Calculated properties

According to r2SCAN, Na2MgF4 (Cmmm) has a formation energy of -3.31 eV per atom.

At the r2SCAN+rVV10 level, CdI2 (R-3m) shows a formation energy of -0.71 eV per atom. Experimentally, CdI2 (phase not stated) has a formation enthalpy of -48.6 kcal/mol (298 K).

At the r2SCAN level, Ta3SnH2 (P42/mmc) shows a formation energy of -0.12 eV per atom.

According to r2SCAN, LaPdTl (P-62m) has a formation energy of -0.75 eV per atom.

At the HSE06 level, Bi2CdHfO6 (R3) shows a formation energy of -1.79 eV per atom.

According to r2SCAN, ScAuGe (P63mc) has a formation energy of -0.79 eV per atom.

At the r2SCAN level, 2H beta-copper thiocyanate shows a formation energy of 0.14 eV per atom.

According to r2SCAN+rVV10, CaICl3 (Cm) has a formation energy of -1.70 eV per atom.

According to r2SCAN, PrOsIrB2 (Fdd2) has a formation energy of -0.70 eV per atom.

At the r2SCAN+rVV10 level, AgSbCl6 (R-3) shows a formation energy of -0.87 eV per atom.

According to r2SCAN, cadmium chromate (I41/amd) has a formation energy of -1.67 eV per atom.

At the r2SCAN level, Li4PdHg2Cd (R3m) shows a formation energy of -0.35 eV per atom.

According to r2SCAN, K2GeCl6 (P63mc) has a formation energy of -1.58 eV per atom.

At the r2SCAN level, Hg2Nb2O7 (P41212) shows a formation energy of -2.00 eV per atom.

According to r2SCAN, NaCuSn4Te5 (I-4) has a formation energy of -0.33 eV per atom.

According to r2SCAN+rVV10, Na3NbO4 (C2/m) has a formation energy of -2.42 eV per atom.

According to r2SCAN, RbSbO2 (C2/c) has a formation energy of -1.63 eV per atom.

According to r2SCAN+rVV10, RbCu3Cl4 (I222) has a formation energy of -1.02 eV per atom.

At the r2SCAN+U level, potassium chromite (R-3m) shows a formation energy of -2.13 eV per atom.

According to r2SCAN+rVV10, Na2Te3 (Immm) has a formation energy of -0.65 eV per atom.

According to r2SCAN, Fe3AlC (R-3m) has a formation energy of -0.03 eV per atom.

According to r2SCAN, MoTc (Pm-3m) has a formation energy of 0.07 eV per atom.

At the LDA level, Ba2CdIn (Fm-3m) shows a formation energy of -0.40 eV per atom.

At the r2SCAN+rVV10 level, Ga2Se2S (Cc) shows a formation energy of -0.73 eV per atom.

At the PBEsol level, BaNiCuP2 (I-4m2) shows a formation energy of -0.70 eV per atom.

According to PBE, NaCu4S3 (Cmcm) has a formation energy of -0.34 eV per atom.

According to rev-vdW-DF2, NH4In2I3 (Cmm2) has a formation energy of -0.44 eV per atom.

According to r2SCAN+rVV10, Zr5InSb2 (I4/mcm) has a formation energy of -0.71 eV per atom.

According to r2SCAN, ThAu2In (Fm-3m) has a formation energy of -0.70 eV per atom.

At the r2SCAN level, K3NaF4 (Pm-3m) shows a formation energy of -2.88 eV per atom.

According to r2SCAN, Sr2AuO3 (C2/m) has a formation energy of -2.10 eV per atom.

At the r2SCAN level, Zn2(SO4)S (C2/m) shows a formation energy of -1.37 eV per atom.